Relaxed structures from a DFT study of Se on As's site at the As core of the 30° Shockley partial in GaAs (F-43m)

They can include metastable forms and reference structures, such as a clean host or a free molecule. Learned potentials proposed many of the starting structures, and made any amorphous part.

The defect in the dipole's cell (As287Ga288Se, charge +1), relaxed in r2SCAN:
576
Lattice="21.4436 -19.6645 0.9696 20.3312 19.6645 -0.8532 0 0 16.0337" pbc="T T T"
As 12.496 9.406 -0.359
Ga 28.729 10.25 -0.289
As 17.191 6.13 -0.185
As 24.154 6.129 -0.153
Ga 19.511 6.94 -0.153
Ga 26.46 6.948 -0.205
As 19.489 9.397 -0.166
As 26.431 9.403 -0.212
Ga 14.828 10.213 -0.234
Ga 21.806 10.212 -0.161
As 14.855 12.675 -0.205
Ga 24.127 13.491 -0.158
As 21.914 2.854 -0.072
Ga 17.25 3.674 -0.118
Ga 24.22 3.675 -0.097
As 21.814 12.67 -0.126
Ga 17.184 13.486 -0.134
As 24.164 15.948 -0.078
Ga 15.104 0.404 0.039
Ga 22.028 0.4 0.047
As 17.25 15.944 -0.044
Ga 19.58 16.776 -0.019
As 12.82 -0.437 0.1
Ga 26.864 -2.86 0.239
Ga 12.946 -2.883 0.268
As 29.298 -6.94 0.404
Ga 10.697 -6.168 0.444
As 10.666 -3.726 0.42
As 31.643 -3.589 0.396
Ga 31.625 -6.072 0.497
As 8.391 -6.977 0.59
Ga 6.141 -2.884 0.707
Ga 33.997 -2.813 0.862
As 6.282 -0.419 0.867
Ga 4.005 0.426 0.947
As 41.207 -0.425 1.118
Ga 38.923 0.413 1.177
As 4.239 2.879 1.207
As 34.163 -0.371 1.293
Ga 6.603 3.672 1.273
As 6.648 6.135 1.379
Ga 34.49 3.747 1.512
As 34.531 6.189 1.543
Ga 8.991 6.923 1.556
Ga 11.33 10.25 1.619
As 11.4 2.8 1.694
As 32.192 2.992 1.683
As 13.681 6.119 1.723
Ga 29.911 7.008 1.674
As 29.891 9.448 1.692
Ga 13.727 3.657 1.8
As 27.624 6.141 1.791
Ga 16.009 6.937 1.804
As 15.998 9.397 1.783
As 22.963 9.394 1.84
Ga 18.323 10.211 1.835
Ga 25.273 10.211 1.802
As 25.266 12.664 1.835
As 18.428 2.856 1.908
As 25.385 2.858 1.911
Ga 20.741 3.669 1.919
Ga 27.683 3.684 1.852
As 20.678 6.124 1.86
Ga 22.991 6.939 1.851
As 18.341 12.671 1.872
Ga 20.663 13.49 1.888
As 23.222 -0.419 2.047
As 30.043 -0.412 1.953
Ga 25.523 0.404 2.01
As 20.719 15.948 1.976
Ga 23.04 16.782 1.951
Se 9.485 -0.589 2.066
As 16.242 -0.413 2.082
Ga 11.71 0.391 2.114
Ga 18.549 0.405 2.053
As 18.731 -16.788 2.217
Ga 21.045 -15.957 2.181
As 21.047 -3.685 2.188
Ga 16.392 -2.864 2.204
Ga 23.36 -2.873 2.192
As 21.112 -13.502 2.26
Ga 16.502 -12.667 2.317
Ga 23.434 -12.684 2.27
As 16.507 -10.217 2.336
As 23.456 -10.228 2.295
Ga 18.817 -9.405 2.294
Ga 25.783 -9.419 2.339
As 18.794 -6.952 2.272
As 25.773 -6.96 2.309
Ga 14.148 -6.143 2.34
Ga 21.107 -6.139 2.259
As 14.095 -3.69 2.281
As 28.054 -3.682 2.285
Ga 30.373 -2.825 2.322
Ga 11.868 -9.401 2.449
Ga 28.098 -6.139 2.381
Ga 32.168 0.651 2.383
As 30.453 -10.263 2.487
As 11.84 -6.949 2.456
As 32.794 -6.937 2.537
Ga 9.542 -2.992 2.48
Ga 7.239 -6.187 2.62
As 7.239 -3.741 2.69
Ga 35.133 -6.154 2.757
As 35.189 -3.694 2.847
Ga 37.543 -2.893 2.937
Ga 7.42 0.426 2.924
As 2.871 -0.416 2.958
Ga 0.576 0.419 3.031
As 37.784 -0.439 3.16
Ga 35.501 0.364 3.262
As 7.786 2.84 3.299
As 35.619 2.853 3.468
Ga 10.167 3.585 3.63
As 10.161 6.071 3.602
Ga 33.378 7.004 3.557
Ga 31.087 3.852 3.694
As 31.052 6.267 3.682
Ga 12.49 6.925 3.702
As 12.494 9.402 3.651
Ga 28.737 10.23 3.72
As 14.924 2.848 3.845
As 28.844 2.863 3.844
As 17.187 6.124 3.825
Ga 26.465 6.952 3.801
As 19.488 9.394 3.841
As 26.432 9.404 3.797
Ga 14.824 10.216 3.775
Ga 21.805 10.21 3.848
As 14.847 12.681 3.805
As 21.917 2.854 3.932
Ga 17.247 3.668 3.893
Ga 24.22 3.671 3.909
As 24.159 6.127 3.853
Ga 19.508 6.937 3.856
As 21.814 12.668 3.883
Ga 17.178 13.487 3.878
Ga 24.128 13.487 3.858
As 24.169 15.946 3.937
As 19.755 -0.417 4.049
Ga 22.053 0.401 4.036
Ga 28.918 0.381 3.978
As 17.237 15.946 3.975
Ga 19.567 16.776 3.991
As 26.633 -0.422 4.055
Ga 15.062 0.401 4.083
As 22.193 -16.783 4.178
Ga 17.579 -15.964 4.234
Ga 24.526 -15.957 4.186
As 17.572 -3.687 4.203
As 24.537 -3.693 4.219
Ga 19.875 -2.869 4.178
As 12.747 -0.437 4.2
As 17.645 -13.505 4.305
As 24.593 -13.501 4.275
Ga 19.956 -12.684 4.27
Ga 26.928 -12.692 4.341
As 19.973 -10.227 4.295
Ga 15.35 -9.407 4.347
Ga 22.29 -9.413 4.295
As 15.325 -6.959 4.327
As 22.273 -6.957 4.271
Ga 17.63 -6.14 4.273
Ga 24.594 -6.149 4.298
Ga 12.944 -2.886 4.294
Ga 26.854 -2.868 4.254
As 13.044 -10.222 4.422
As 26.957 -10.228 4.358
As 29.301 -6.937 4.411
As 31.658 -3.587 4.4
Ga 29.29 -9.412 4.464
Ga 10.682 -6.149 4.488
Ga 31.63 -6.071 4.503
As 10.65 -3.684 4.527
As 8.388 -6.989 4.607
Ga 6.154 -2.905 4.747
Ga 34.035 -2.849 4.855
As 6.342 -0.444 4.931
Ga 32.25 0.654 4.866
Ga 4.046 0.42 4.976
As 41.168 -0.422 5.128
Ga 38.875 0.414 5.208
As 4.241 2.877 5.219
As 34.37 -0.435 5.287
Ga 6.594 3.68 5.295
As 6.646 6.14 5.385
Ga 34.511 3.755 5.483
As 34.538 6.194 5.54
As 32.228 2.976 5.646
Ga 8.989 6.926 5.569
Ga 11.328 10.251 5.627
As 11.383 2.779 5.723
As 13.675 6.109 5.736
Ga 29.905 7.008 5.714
As 29.892 9.444 5.715
Ga 13.721 3.642 5.817
Ga 27.674 3.685 5.831
As 27.618 6.141 5.8
Ga 16.005 6.931 5.813
As 15.995 9.392 5.789
As 22.96 9.39 5.848
Ga 18.321 10.205 5.842
Ga 25.27 10.201 5.814
As 18.439 2.856 5.913
As 25.378 2.856 5.919
Ga 20.749 3.67 5.926
As 20.681 6.124 5.866
Ga 22.993 6.936 5.857
As 18.34 12.664 5.877
As 25.258 12.651 5.85
Ga 20.659 13.485 5.895
As 30.241 -0.353 5.95
Ga 18.598 0.405 6.037
Ga 25.486 0.401 6.043
As 20.712 15.943 5.978
Ga 23.028 16.78 5.96
As 16.311 -0.424 6.053
As 23.197 -0.423 6.065
As 18.72 -16.787 6.228
Ga 21.038 -15.956 6.191
As 21.044 -3.687 6.196
Ga 16.416 -2.877 6.204
Ga 23.356 -2.875 6.201
As 21.108 -13.501 6.269
Ga 16.508 -12.666 6.319
Ga 23.431 -12.681 6.278
As 16.509 -10.218 6.343
As 23.457 -10.223 6.304
Ga 18.818 -9.405 6.301
As 18.794 -6.953 6.28
As 25.781 -6.951 6.319
Ga 14.168 -6.164 6.34
Ga 21.105 -6.141 6.267
As 14.127 -3.713 6.276
As 28.078 -3.661 6.29
Ga 30.403 -2.787 6.321
Ga 11.614 0.371 6.265
Ga 11.882 -9.449 6.441
Ga 25.785 -9.412 6.351
As 11.874 -7.013 6.434
Ga 28.109 -6.125 6.388
As 30.452 -10.261 6.496
As 32.789 -6.936 6.547
Ga 7.232 -6.21 6.639
Ga 9.525 -3.002 6.634
As 7.226 -3.772 6.731
Ga 35.128 -6.152 6.775
As 35.173 -3.691 6.88
As 2.847 -0.417 6.948
Ga 37.521 -2.88 6.953
Ga 0.566 0.423 7.013
Ga 7.351 0.427 7.021
As 37.7 -0.418 7.202
As 9.522 -0.619 7.289
Ga 35.403 0.445 7.343
As 7.758 2.85 7.318
As 35.597 2.903 7.487
Ga 10.153 3.594 7.649
As 10.156 6.077 7.613
Ga 33.379 6.981 7.567
Ga 31.087 3.728 7.684
As 31.072 6.178 7.682
Ga 12.488 6.928 7.711
As 12.493 9.403 7.658
Ga 28.727 10.228 7.733
As 28.814 2.883 7.844
As 17.195 6.131 7.832
Ga 26.459 6.94 7.812
As 26.428 9.391 7.807
Ga 14.826 10.211 7.783
As 14.851 12.673 7.811
Ga 28.998 0.438 7.914
As 14.95 2.848 7.851
As 21.918 2.852 7.943
Ga 17.261 3.678 7.898
Ga 24.221 3.672 7.919
As 24.153 6.125 7.863
Ga 19.514 6.94 7.864
As 19.488 9.396 7.851
Ga 21.804 10.208 7.857
As 21.806 12.665 7.894
Ga 17.18 13.484 7.881
Ga 24.117 13.482 7.868
As 24.141 15.936 7.949
As 26.697 -0.411 8.034
As 17.242 15.942 7.971
Ga 19.569 16.775 7.995
As 12.967 -0.463 8.143
As 19.747 -0.417 8.067
Ga 15.213 0.407 8.059
Ga 22.041 0.399 8.055
As 22.19 -16.782 8.184
Ga 17.576 -15.957 8.248
Ga 24.523 -15.955 8.198
As 17.577 -3.691 8.216
As 24.543 -3.685 8.226
Ga 19.877 -2.87 8.189
As 17.641 -13.499 8.316
As 24.591 -13.499 8.282
Ga 19.954 -12.681 8.28
As 19.973 -10.224 8.305
Ga 22.29 -9.41 8.304
As 15.327 -6.969 8.34
As 22.275 -6.953 8.28
Ga 17.631 -6.145 8.284
Ga 24.597 -6.143 8.306
Ga 12.99 -2.924 8.294
Ga 26.863 -2.86 8.255
Ga 26.928 -12.7 8.355
As 13.042 -10.242 8.436
As 26.956 -10.234 8.369
Ga 15.347 -9.419 8.357
As 29.296 -6.938 8.421
As 31.643 -3.588 8.413
Ga 29.288 -9.413 8.474
Ga 10.735 -6.306 8.478
Ga 31.624 -6.071 8.514
As 10.759 -3.899 8.492
As 8.395 -7.004 8.618
Ga 6.108 -2.892 8.757
Ga 33.997 -2.811 8.878
As 6.153 -0.427 8.949
Ga 3.912 0.438 9.007
As 41.191 -0.424 9.121
Ga 38.91 0.415 9.186
As 4.223 2.883 9.237
As 34.165 -0.369 9.308
Ga 6.595 3.669 9.325
As 6.643 6.132 9.405
Ga 34.49 3.748 9.53
As 34.529 6.189 9.563
Ga 8.987 6.925 9.583
Ga 11.328 10.251 9.636
As 11.431 2.798 9.709
As 32.191 2.991 9.701
As 13.69 6.126 9.739
Ga 29.91 6.996 9.692
As 29.896 9.433 9.711
As 9.586 -0.633 9.845
Ga 13.745 3.667 9.817
As 27.622 6.134 9.809
Ga 16.015 6.942 9.821
As 15.999 9.401 9.8
Ga 25.273 10.208 9.82
As 18.441 2.858 9.923
As 25.383 2.856 9.929
Ga 20.749 3.673 9.935
Ga 27.681 3.679 9.871
As 20.682 6.127 9.876
Ga 22.994 6.939 9.868
As 22.963 9.393 9.857
Ga 18.322 10.211 9.852
As 18.335 12.669 9.889
As 25.268 12.659 9.853
Ga 20.654 13.486 9.906
As 30.042 -0.412 9.971
Ga 25.52 0.402 10.029
As 20.698 15.943 9.993
Ga 23.011 16.778 9.973
As 16.326 -0.421 10.093
As 23.219 -0.419 10.067
Ga 11.784 0.379 10.095
Ga 18.606 0.408 10.067
As 18.724 -16.787 10.233
Ga 21.037 -15.954 10.198
As 21.047 -3.684 10.207
Ga 16.425 -2.874 10.218
Ga 23.36 -2.872 10.21
As 21.108 -13.499 10.277
Ga 16.501 -12.669 10.335
Ga 23.43 -12.682 10.288
As 23.454 -10.225 10.313
Ga 18.816 -9.405 10.312
As 18.794 -6.952 10.292
As 25.771 -6.959 10.328
Ga 21.106 -6.139 10.277
As 14.14 -3.718 10.299
As 28.052 -3.681 10.303
Ga 30.372 -2.825 10.339
As 16.506 -10.219 10.357
Ga 25.781 -9.418 10.36
Ga 14.171 -6.168 10.354
Ga 28.096 -6.138 10.399
Ga 9.582 -3.027 10.449
Ga 32.168 0.65 10.4
As 30.451 -10.261 10.505
Ga 11.891 -9.468 10.468
As 11.889 -7.041 10.476
As 32.792 -6.936 10.553
Ga 7.241 -6.185 10.64
As 7.257 -3.744 10.708
Ga 35.132 -6.153 10.774
As 35.187 -3.693 10.864
Ga 7.497 0.364 10.902
Ga 37.54 -2.892 10.954
As 2.782 -0.422 10.985
Ga 0.513 0.425 11.052
As 37.783 -0.438 11.177
Ga 35.5 0.366 11.281
As 7.812 2.802 11.312
As 35.616 2.855 11.488
Ga 10.187 3.578 11.647
As 10.167 6.067 11.613
Ga 33.381 6.997 11.588
Ga 31.087 3.85 11.714
As 31.053 6.264 11.703
Ga 12.492 6.93 11.716
As 12.495 9.406 11.666
Ga 28.737 10.23 11.735
As 17.195 6.131 11.84
Ga 26.465 6.95 11.818
As 26.433 9.401 11.813
Ga 14.825 10.219 11.792
As 14.845 12.683 11.823
As 14.944 2.854 11.858
As 28.844 2.862 11.863
Ga 17.258 3.676 11.906
Ga 24.219 3.671 11.928
As 24.159 6.127 11.871
Ga 19.513 6.941 11.872
As 19.49 9.397 11.858
Ga 21.806 10.212 11.864
As 21.812 12.668 11.898
Ga 17.176 13.487 11.896
Ga 24.124 13.49 11.869
As 24.165 15.945 11.943
Ga 28.916 0.38 11.997
As 21.917 2.855 11.952
As 17.232 15.946 11.994
Ga 19.559 16.777 12.012
As 12.863 -0.436 12.147
As 19.76 -0.414 12.086
As 26.629 -0.422 12.075
Ga 15.134 0.405 12.061
Ga 22.056 0.401 12.063
As 22.179 -16.781 12.197
Ga 24.514 -15.951 12.212
As 17.577 -3.686 12.233
As 24.534 -3.691 12.239
Ga 19.879 -2.868 12.202
Ga 17.576 -15.962 12.253
As 17.643 -13.504 12.325
As 24.588 -13.496 12.295
Ga 19.954 -12.683 12.289
As 19.97 -10.225 12.315
Ga 22.288 -9.411 12.314
As 22.271 -6.955 12.291
Ga 17.632 -6.139 12.297
Ga 24.592 -6.147 12.317
Ga 12.957 -2.892 12.281
Ga 26.853 -2.868 12.273
Ga 26.927 -12.698 12.369
As 26.956 -10.232 12.378
Ga 15.35 -9.408 12.372
As 15.328 -6.96 12.359
As 29.3 -6.937 12.429
As 31.658 -3.586 12.418
As 13.049 -10.232 12.465
Ga 29.289 -9.412 12.483
Ga 10.715 -6.205 12.465
Ga 31.629 -6.071 12.52
As 10.696 -3.774 12.469
As 8.4 -6.993 12.617
Ga 6.14 -2.869 12.743
Ga 34.035 -2.848 12.874
As 6.26 -0.413 12.897
Ga 32.253 0.654 12.884
Ga 3.99 0.421 12.965
As 41.15 -0.422 13.162
Ga 38.861 0.414 13.236
As 4.239 2.872 13.231
As 34.373 -0.435 13.306
Ga 6.614 3.639 13.309
As 6.653 6.113 13.401
Ga 34.511 3.756 13.508
As 34.538 6.195 13.571
Ga 8.992 6.918 13.581
Ga 11.328 10.25 13.644
As 9.434 -0.571 13.718
As 11.423 2.792 13.72
As 32.229 2.977 13.665
As 13.688 6.125 13.746
Ga 29.906 7.014 13.732
As 29.892 9.451 13.733
Ga 13.731 3.663 13.824
Ga 27.674 3.687 13.849
As 27.619 6.144 13.818
Ga 16.013 6.942 13.827
As 16 9.401 13.806
Ga 25.273 10.211 13.827
As 18.436 2.859 13.933
As 25.377 2.858 13.938
Ga 20.747 3.671 13.945
As 20.682 6.126 13.884
Ga 22.994 6.94 13.874
As 22.963 9.394 13.864
Ga 18.325 10.21 13.859
As 18.343 12.668 13.894
As 25.268 12.662 13.857
Ga 20.662 13.488 13.911
As 30.242 -0.352 13.967
As 20.717 15.946 13.995
Ga 23.035 16.781 13.968
As 16.286 -0.415 14.09
As 23.194 -0.422 14.093
Ga 11.604 0.347 14.11
Ga 18.58 0.407 14.07
Ga 25.484 0.402 14.065
As 18.715 -16.787 14.247
Ga 21.032 -15.955 14.211
As 21.042 -3.685 14.222
Ga 16.403 -2.867 14.225
Ga 23.354 -2.874 14.223
As 21.107 -13.5 14.288
Ga 16.507 -12.663 14.342
Ga 23.429 -12.679 14.298
As 23.456 -10.222 14.322
Ga 18.816 -9.403 14.323
As 25.781 -6.951 14.336
As 18.791 -6.95 14.305
Ga 21.103 -6.139 14.289
As 14.109 -3.694 14.297
As 28.078 -3.661 14.308
Ga 30.403 -2.787 14.338
As 16.508 -10.214 14.369
Ga 25.785 -9.412 14.368
Ga 14.158 -6.145 14.362
Ga 28.109 -6.124 14.405
As 30.453 -10.266 14.511
Ga 11.878 -9.425 14.476
As 11.861 -6.984 14.47
Ga 9.528 -2.858 14.458
As 32.789 -6.937 14.564
Ga 7.24 -6.176 14.638
As 7.255 -3.74 14.707
Ga 35.128 -6.152 14.794
As 35.173 -3.691 14.899
Ga 7.574 0.363 14.941
Ga 37.521 -2.88 14.975
As 2.849 -0.418 14.965
Ga 0.569 0.422 15.043
As 37.7 -0.419 15.232
As 7.794 2.815 15.332
Ga 35.404 0.442 15.365
As 35.6 2.9 15.507
Ga 10.16 3.59 15.631
As 10.166 6.075 15.623
Ga 33.375 6.998 15.592
Ga 31.088 3.733 15.701
As 31.072 6.185 15.7
Ga 12.492 6.931 15.723
Ga 29 0.44 15.931
As 14.933 2.853 15.865
As 28.816 2.886 15.861
As 19.727 -0.415 16.099
As 26.701 -0.41 16.051
As 22.194 -16.782 16.2
Ga 24.528 -15.956 16.206
As 17.56 -3.682 16.241
As 24.545 -3.685 16.244
Ga 19.865 -2.868 16.211
Ga 17.578 -15.958 16.269
As 17.643 -13.5 16.335
As 24.594 -13.5 16.298
Ga 19.955 -12.682 16.299
As 19.975 -10.225 16.323
Ga 22.292 -9.41 16.322
As 22.277 -6.953 16.298
Ga 17.621 -6.136 16.306
Ga 24.599 -6.142 16.323
Ga 26.934 -12.704 16.361
As 26.958 -10.237 16.382
Ga 15.341 -9.404 16.379
As 15.313 -6.952 16.365
As 13.033 -10.218 16.469
Ga 29.29 -9.416 16.488
